Calculated properties

## tetragonal (P42/nmc) HfO2 with La on 6.25% of the cation sites and Nb on 6.25% of the cation sites, stress-free, one quasi-random Hf28La2Nb2O64 cell
PBEsol results
remark: not checked against measurements; the tetragonal cell is distorted, and is tetragonal only on average
mean optical permittivity: 5.24

## (Mg, W)-codoped t-ZrO2 (P42/nmc) with dopants on 3.12% and 3.12% of cation sites, respectively, stress-free, one quasi-random Zr30MgWO64 cell
r2SCAN results
remark: not checked against measurements
mean optical permittivity: 5.03

## P42/nmc-phase Hf0.5Zr0.5O2 whose cation sites are 6.25% Mg and whose O sites are 3.12% vacant, the vacancies compensating the dopant, clamped to the polar phase's (111) plane at +2% biaxial strain, in its own lowest orientation, one quasi-random Hf15Zr15Mg2O62 cell
r2SCAN results
remark: not checked against measurements; the tetragonal cell is distorted, and is tetragonal only on average
mean optical permittivity: 4.73

## Al–Ga co-doped polar o-phase ZrO2 (Pca2_1) with Al on 6.25% and Ga on 6.25% of cation sites, compensated by vacancies on 3.12% of O sites, stress-free, one quasi-random Zr28Al2Ga2O62 cell
PBEsol results
remark: not checked against measurements; the polar phase is strongly distorted
mean optical permittivity: 5.26

## W-substituted orthorhombic Pca2_1 HfO2 (W on 6.25% of cation sites) compensated by vacancies on 3.12% of cation sites, stress-free, one quasi-random Hf29W2O64 cell
LDA results
remark: not checked against measurements
mean optical permittivity: 5.31

## (Gd,Ga):ZrO2, tetragonal P42/nmc, 6.25% Gd plus 6.25% Ga cation-site substitution with compensating vacancies on 3.12% of O sites, stress-free, one quasi-random Zr28Gd2Ga2O62 cell
HSE06 results
remark: not checked against measurements
mean optical permittivity: 4.61

## tetragonal (P42/nmc) ZrO2 with N on 3.12% of the anion sites and compensating vacancies on 1.56% of the O sites, clamped to the polar phase's (111) plane at 0% biaxial strain, in its own lowest orientation, Zr32O61N2 cell
r2SCAN results
remark: not checked against measurements
mean optical permittivity: 5.18

## silicon-doped tetragonal-phase HfO2 (P42/nmc), doping level 9.38% of cation sites, stress-free, one quasi-random Hf29Si3O64 cell
HSE06 results
remark: not checked against measurements; the tetragonal cell is distorted, and is tetragonal only on average
mean optical permittivity: 4.30

## polar orthorhombic (Pca21) ZrO2 with Pb on 6.25% of the cation sites and compensating vacancies on 3.12% of the O sites, stress-free, one quasi-random Zr30Pb2O62 cell
LDA results
remark: not checked against measurements
mean optical permittivity: 5.64

## P42/nmc-phase HfO2 whose cation sites are 6.25% Ni and whose O sites are 3.12% vacant, the vacancies compensating the dopant, stress-free, one quasi-random Hf30Ni2O62 cell
LDA results
remark: not checked against measurements; the tetragonal cell is distorted, and is tetragonal only on average
mean optical permittivity: 5.26

## Sc-Nb co-doped m-ZrO2 (P21/c), 3.12 cat% Sc and 3.12 cat% Nb, stress-free, one quasi-random Zr30ScNbO64 cell
HSE06 results
remark: not checked against measurements
mean optical permittivity: 4.54

## P42/nmc-phase ZrO2 whose cation sites are 12.5% Gd and whose O sites are 3.12% vacant, the vacancies compensating the dopant, clamped to the polar phase's (111) plane at 0% biaxial strain, in its own lowest orientation, one quasi-random Zr28Gd4O62 cell
LDA results
remark: not checked against measurements; the tetragonal cell is distorted, and is tetragonal only on average
mean optical permittivity: 5.40

## P42/nmc-phase ZrO2 whose cation sites are 12.5% In and whose O sites are 3.12% vacant, the vacancies compensating the dopant, stress-free, one quasi-random Zr28In4O62 cell
r2SCAN+rVV10 results
remark: not checked against measurements
mean optical permittivity: 5.01

## P42/nmc-phase ZrO2 whose cation sites are 6.25% Ga and whose O sites are 1.56% vacant, the vacancies compensating the dopant, clamped to the polar phase's (001) plane at -2% biaxial strain, in its own lowest orientation, one quasi-random Zr30Ga2O63 cell
r2SCAN results
remark: not checked against measurements
mean optical permittivity: 5.02

## Ga-P co-doped m-HfO2 (P21/c), 9.38 cat% Ga and 9.38 cat% P, stress-free, one quasi-random Hf26Ga3P3O64 cell
PBEsol results
remark: not checked against measurements
mean optical permittivity: 4.68

## P42/nmc-phase HfO2 with 3.12% Si cation substitution and uncompensated vacancies on 1.56% of the O sites, stress-free, one quasi-random Hf31SiO63 cell
HSE06 results
remark: not checked against measurements; the tetragonal cell is distorted, and is tetragonal only on average; the cell is held, and may deform if free
mean optical permittivity: 4.51